First-principles data

Hf₄N₃ in I4/mmm (uniaxial ε_[001] = +1.5%, ε_⊥ = 0) was studied in PET-OMat-S (machine-learned potential), where its E_strain equals 3.567 meV per atom and its uniaxial stress σ (positive in tension) equals 5.652 GPa.